First-principles data

r2SCAN gives Ca2Rh2CuSi3 in Amm2 an interband part of Im ε(ω) at a photon energy of 3 eV of 8.8 and an interband part of Im ε(ω) at a photon energy of 5 eV of 6.0.

r2SCAN predicts that YPd3 in I4/mmm has an interband part of Im ε(ω) at a photon energy of 3 eV of 19 and an interband part of Im ε(ω) at a photon energy of 5 eV of 8.8.

r2SCAN predicts that LaYZn2Ga2 in P3m1 has an interband part of Im ε(ω) at a photon energy of 0.5 eV of 3.0, an interband part of Im ε(ω) at a photon energy of 0.75 eV of 38, an interband part of Im ε(ω) at a photon energy of 1 eV of 47, an interband part of Im ε(ω) at a photon energy of 1.25 eV of 40, an interband part of Im ε(ω) at a photon energy of 1.5 eV of 32 and an interband part of Im ε(ω) at a photon energy of 2 eV of 18.

r2SCAN gives CaPt3Ge in P4mm an interband part of Im ε(ω) at a photon energy of 3 eV of 12 and an interband part of Im ε(ω) at a photon energy of 5 eV of 4.7.

r2SCAN+rVV10 gives Ca2LaScSe4 in P2/m an interband part of Im ε(ω) at a photon energy of 3 eV of 0.59 and an interband part of Im ε(ω) at a photon energy of 5 eV of 6.9.

r2SCAN gives NbCu2 in P6/mmm an interband part of Im ε(ω) at a photon energy of 0.5 eV of 12, an interband part of Im ε(ω) at a photon energy of 0.75 eV of 19, an interband part of Im ε(ω) at a photon energy of 1 eV of 28, an interband part of Im ε(ω) at a photon energy of 1.25 eV of 37, an interband part of Im ε(ω) at a photon energy of 1.5 eV of 45 and an interband part of Im ε(ω) at a photon energy of 2 eV of 39.

r2SCAN gives ScPd6Sn2 in C2/m an interband part of Im ε(ω) at a photon energy of 0.5 eV of 70, an interband part of Im ε(ω) at a photon energy of 0.75 eV of 54, an interband part of Im ε(ω) at a photon energy of 1 eV of 38, an interband part of Im ε(ω) at a photon energy of 1.25 eV of 27, an interband part of Im ε(ω) at a photon energy of 1.5 eV of 26 and an interband part of Im ε(ω) at a photon energy of 2 eV of 14.

r2SCAN gives Ca2YMg2 in Cmmm an interband part of Im ε(ω) at a photon energy of 0.5 eV of 74, an interband part of Im ε(ω) at a photon energy of 0.75 eV of 33, an interband part of Im ε(ω) at a photon energy of 1 eV of 23, an interband part of Im ε(ω) at a photon energy of 1.25 eV of 21, an interband part of Im ε(ω) at a photon energy of 1.5 eV of 16 and an interband part of Im ε(ω) at a photon energy of 2 eV of 8.7.

r2SCAN predicts that ScHfZn4 in Pmmm has an interband part of Im ε(ω) at a photon energy of 0.5 eV of 55, an interband part of Im ε(ω) at a photon energy of 0.75 eV of 16, an interband part of Im ε(ω) at a photon energy of 1 eV of 19, an interband part of Im ε(ω) at a photon energy of 1.25 eV of 25, an interband part of Im ε(ω) at a photon energy of 1.5 eV of 22 and an interband part of Im ε(ω) at a photon energy of 2 eV of 13.

r2SCAN predicts that CeAl2 in Fd-3m has an interband part of Im ε(ω) at a photon energy of 3 eV of 16 and an interband part of Im ε(ω) at a photon energy of 5 eV of 9.8.

r2SCAN+rVV10 predicts that Rb2Zn2SbAs in P-6m2 has an interband part of Im ε(ω) at a photon energy of 3 eV of 9.4 and an interband part of Im ε(ω) at a photon energy of 5 eV of 4.7.

r2SCAN predicts that SrAu3Sc4O12 in Im-3 has an interband part of Im ε(ω) at a photon energy of 0.5 eV of 2.7, an interband part of Im ε(ω) at a photon energy of 0.75 eV of 2.0, an interband part of Im ε(ω) at a photon energy of 1 eV of 0.80, an interband part of Im ε(ω) at a photon energy of 1.25 eV of 0.53, an interband part of Im ε(ω) at a photon energy of 1.5 eV of 2.2 and an interband part of Im ε(ω) at a photon energy of 2 eV of 0.52.